First-principles data

- Fe5O8 (space group C2/m), (100) surface, 4.8 Å film: PBEsol (remark: doubtful) electron work function 5.10 eV
- Pd4Te (space group Fdd2), (100) surface, 9.6 Å film: r2SCAN electron work function 4.76 eV
- Au3Ba4, (10-11) surface slab, approx. thickness 9 Å, Sr instead of the outermost Ba: r2SCAN electron work function 2.74 eV
- SnGeIn4Te8 (space group C2/m), sheet, 1 layer: HSE06 (remark: doubtful: this k-mesh is coarse for a metal) electron work function 5.21 eV
- Pd13Sn2(001) surface (space group P-1), thickness t = 15.4 Å: HSE06 electron work function 4.76 eV
- Rh5Al (space group P4/mmm), (110) surface, 7.7 Å film: MS-PBEl electron work function 4.95 eV
- fcc gold(10-11) surface, thickness t = 12.1 Å: rev-vdW-DF2 (remark: doubtful) electron work function 5.39 eV; vs experiment: Au (Fm-3m): work function = 5.31 eV (photoelectric)
- Ag3Pd4(101) surface (space group I4/mmm), thickness t = 8.3 Å: r2SCAN+D3(BJ)-ATM electron work function 4.54 eV
- MnPd4(110) surface (space group I4/m), thickness t = 4.3 Å: PBEsol (remark: not the ground state) electron work function 4.89 eV
- Ti5Ru6Al (space group Immm), (001) surface, 6.4 Å film: HSE06 electron work function 4.72 eV
- HfS2SnTe2 (space group P2/m), 2D form, 2L: r2SCAN+rVV10 (remark: doubtful) electron work function 5.47 eV
- Al5Ni(10-10) surface (space group P-3m1), thickness t = 9.8 Å: PBEsol electron work function 4.06 eV
- Hf2SiZn(110) surface (space group P21/m), thickness t = 8.9 Å: r2SCAN+SOC electron work function 4.02 eV
- AuIn4IrSr2(010) surface (space group Amm2), thickness t = 11.2 Å: BEEF-vdW electron work function 3.72 eV
- Ir3Rh, (0001) surface slab, approx. thickness 11 Å, Cu instead of the outermost Ir: LDA electron work function 5.01 eV
- Nb2Ta5, (101) surface slab, ~10 Å slab cut parallel to the {710} planes of the cubic parent structure: PBEsol electron work function 3.83 eV
- CoIrSiTi(110) surface (space group F-43m), thickness t = 8.3 Å: HSE06 (remark: not the ground state; doubtful: this k-mesh is coarse for a metal) electron work function 4.58 eV
- Ba2Sr2Zn, (001) film, about 13 Å thick (on the ordered crystal's own axes), with Eu for the outermost Sr: PBEsol electron work function 2.53 eV
- In6LaNi4(001) surface (space group I-42m), thickness t = 9.5 Å: PBEsol electron work function 4.33 eV
- NZnZr2(001) surface (space group Cmcm), thickness t = 4.4 Å: r2SCAN electron work function 3.27 eV
- MgPt2Ni (space group I4/mmm), (100) surface, 7.8 Å film: r2SCAN electron work function 4.53 eV
- Nb5Ta2(10-11) surface (space group R-3m), thickness t = 7.9 Å: r2SCAN+SOC electron work function 3.79 eV
- Sc3S2 (space group R-3m), (11-20) surface, 3.6 Å film: r2SCAN electron work function 3.10 eV
- Al3Zn(110) surface (space group P4/mmm), thickness t = 4.0 Å: HSE06 electron work function 4.35 eV